First-principles data

Within r²SCAN, orthorhombic Na2FrP (Pmmn) is found to have a hole effective mass (harmonic mean over directions) of 1.246 m_0.

Ni3Cu (P4/mmm) was studied in r²SCAN+SOC, where its electronic DOS in a window of about ±0.2 eV centered on the Fermi energy equals 0.996 states/eV per atom, its largest on-site spin moment equals 0.729 μ_B and its largest magnitude of the atomic orbital moment μL equals 0.047 μ_B.